DFT results

Task: estimate the transition-state theory on ωB97M-V//r2SCAN+rVV10 result for bis(ethylcyclopentadienyl)ruthenium adsorbed on a full inhibitor layer of benzoic acid (bound by PhCOOH + OH* → C7H5O2* + H2O; 0.7 per nm²) on methylated a-SiO2 (SiOCH model) with 2.8 Si-CH3 and 1.4 OH per nm² (in-plane cell area 1.45 nm²) (remark: not checked against measurements; one patch of a glass that a learned potential made; the slab may have a lower form; with estimated vibrations).
Answer: k_B T² d ln k_des/dT for molecular desorption at 250 °C 0.80 eV, log10 of the first-order rate constant for molecular desorption in s⁻¹ at 150 °C 8.7, log10 of the first-order rate constant for molecular desorption in s⁻¹ at 250 °C 10.5 and log10 of the first-order rate constant for molecular desorption in s⁻¹ at 350 °C 11.8

Task: estimate the transition-state theory on optB88-vdW//r2SCAN+rVV10 result for trimethoxy(propyl)silane adsorbed on bare Mo(110) (1.12 nm² cell) (remark: not checked against measurements; the adsorbed molecule has a nearly broken bond).
Answer: k_B T² d ln k_des/dT for molecular desorption at 250 °C 1.73 eV, log10 of the first-order rate constant for molecular desorption in s⁻¹ at 150 °C 0.9, log10 of the first-order rate constant for molecular desorption in s⁻¹ at 250 °C 4.8, log10 of the first-order rate constant for molecular desorption in s⁻¹ at 350 °C 7.5 and log10 of the first-order rate constant for molecular desorption in s⁻¹ at 450 °C 9.4

Task: estimate the transition-state theory on rev-vdW-DF2//r2SCAN+rVV10 result for MoCl5 adsorbed on a full inhibitor layer of butylphosphonic acid (bound by BuPO3H2 → PC4H10O3* + ½ H2; 5.7 per nm²), less one molecule per cell, on bare Ru(0001) (1.57 nm² cell) (remark: not checked against measurements; each molecule is taken to wait as the bound ion; the adsorbed precursor is ionized, so this holds only at about one per cell; the reference layer relaxed to a lower form; with estimated vibrations).
Answer: k_B T² d ln k_des/dT for molecular desorption at 400 °C 1.53 eV, log10 of the first-order rate constant for molecular desorption in s⁻¹ at 250 °C 2.1, log10 of the first-order rate constant for molecular desorption in s⁻¹ at 400 °C 5.4 and log10 of the first-order rate constant for molecular desorption in s⁻¹ at 550 °C 7.5

Q: What does transition-state theory on rev-vdW-DF2//r2SCAN+rVV10 give for (cyclopentadienyl)tris(dimethylamido)hafnium adsorbed on a full inhibitor layer of C6H6 (bound by C6H6 → C6H5* + ½ H2; 2.7 per nm²) on bare W(110) slab (in-plane cell area 1.48 nm²) (remark: not checked against measurements; with estimated vibrations)?
A: The k_B T² d ln k_des/dT for molecular desorption at 250 °C is 0.67 eV, the log10 of the first-order rate constant for molecular desorption in s⁻¹ at 150 °C is 11.1 and the log10 of the first-order rate constant for molecular desorption in s⁻¹ at 250 °C is 12.6.

Task: estimate the transition-state theory on HSE06-D3(BJ)//r2SCAN+rVV10 result for (cyclopentadienyl)tris(dimethylamido)hafnium adsorbed on a full inhibitor layer of pivalic acid (bound by tBuCOOH + NH2* → C5H9O2* + NH3; 3.4 per nm²) on amorphous Si3N4 with 4.3 NH2 and 4.3 NH per nm² (1.16 nm² cell) (remark: not checked against measurements; one patch of a glass that a learned potential made; the slab has a lower form; with estimated vibrations).
Answer: k_B T² d ln k_des/dT for molecular desorption at 250 °C 0.64 eV, log10 of the first-order rate constant for molecular desorption in s⁻¹ at 150 °C 11.5 and log10 of the first-order rate constant for molecular desorption in s⁻¹ at 250 °C 13.0

Q: What does transition-state theory on ωB97M-V//r2SCAN+rVV10 give for (cyclopentadienyl)tris(dimethylamido)hafnium adsorbed on a full inhibitor layer of (dimethylamino)trimethylsilane (bound by SiMe3(NMe2) + H* → SiC3H9* + C2H7N; 2.5 per nm²) on amorphous HfO2 surface bearing 6.7 OH groups per nm² (in-plane cell area 1.19 nm²) (remark: not checked against measurements; one patch of a glass that a learned potential made; with estimated vibrations)?
A: The k_B T² d ln k_des/dT for molecular desorption at 250 °C is 0.90 eV, the log10 of the first-order rate constant for molecular desorption in s⁻¹ at 150 °C is 8.3, the log10 of the first-order rate constant for molecular desorption in s⁻¹ at 250 °C is 10.4 and the log10 of the first-order rate constant for molecular desorption in s⁻¹ at 350 °C is 11.8.